Mn on Zn's site in ZnInGaO4 (R3m) (ordered model, charge +1, 4 unpaired electrons, no free-carrier scattering, 1e20 defects/cm³, 300 K, relaxation-time approximation) was studied in r2SCAN + T-matrix and Boltzmann transport (remark: this method missed its lab check on dopants that give free carriers; the defect's scattering is probably a little low; leaves out scattering by the defect's spin or reorientation; the real, disordered material conducts heat much less well), where its frequency below which phonons contribute 50% of κ_L equals 1.7 THz and its MFP at the 50% point of the phonon thermal conductivity accumulation function equals 190 nm.